First-principles data

Task: estimate the revPBE+D3 result for B20 MnSi (P213, no. 198).
Answer: E_f -0.67 eV/atom
When it is measured, the formation enthalpy is -58.8 kJ/mol (298 K).

Q: What does vdW-DF-cx give for monoclinic K2Si2O5 (Cc, no. 9)?
A: The lattice parameter a is 16.304 Å, the unit cell dimension b is 11.302 Å, the unit-cell edge length c is 9.938 Å and the interaxial angle β is 115.75 deg.

Task: estimate the revPBE+D3 result for L12 Cu3Au.
Answer: orientation-averaged shear modulus G 65.5 GPa, tensile modulus (isotropic) 175 GPa, aggregate Poisson's ratio 0.336, second-order elastic constant C11 227 GPa, second-order elastic constant C12 153 GPa and second-order elastic constant C13 153 GPa
Experiment gives it a C11 of 187 GPa (L1_2, single crystal, 298 K) and a C12 of 135 GPa (L1_2, single crystal, 298 K). Experiment gives Cu3Au (fcc, Fm-3m) a Young's modulus of 114.74 GPa (polycrystal).

Task: estimate the revPBE result for perovskite KMgF3.
Answer: bulk modulus B_0 58 GPa
In experiments on it, the bulk modulus is 75.1 GPa (adiabatic).